Calculated properties

PBEsol run on TiNb₂Ge₂ in P4/mbm (remark: doubtful: two programs disagree under PBEsol) finished: extinction coefficient k at 589 nm = 2.931
r2SCAN+SOC run on Hf₆CuGa₂ in P6̄2m, Ge-for-Ga substitution, 1 in every 6 substituted finished: D(E) averaged from about 0.4 eV below to about 0.4 eV above E_F = 0.819 states/eV per atom
r2SCAN+SOC run on Sc₄Pt₂AgZn in R3̄m finished: D(E) averaged from about 0.2 eV below to about 0.2 eV above E_F = 0.560 states/eV per atom
PBEsol run on Pt5SnSb in P4/mmm, Cd substituting for Sb, 1 in 4 finished: D(E) averaged from about 0.4 eV below to about 0.4 eV above E_F = 0.295 states/eV per atom